gas-phase dissociative ionization e⁻ + HfCp(NMe2)3 → Hf(NMe2)3 + Cp⁺ + 2 e⁻ by ωB97M-V//ωB97X-D3(BJ) (remark: not checked against measurements) => thermochemical threshold energy at 0 K 12.78 eV
e + IF2 → F + IF+ + 2e (dissociative ionization, gas phase) by ωB97M-V//ωB97X-D3(BJ) (remark: not checked against measurements) => thermochemical threshold energy at 0 K 12.44 eV
the gas-phase ion-pair formation e⁻ + HfHF3 → HfHF2⁺ + F⁻ + e⁻ by CCSD(T)//ωB97X-D3(BJ) (remark: not checked against measurements) => thermochemical threshold energy at 0 K 11.49 eV
e + InHBr2 → H + InBr2+ + 2e (dissociative ionization, gas phase) by ωB97M-V//ωB97X-D3(BJ) (remark: not checked against measurements) => thermochemical threshold energy at 0 K 10.61 eV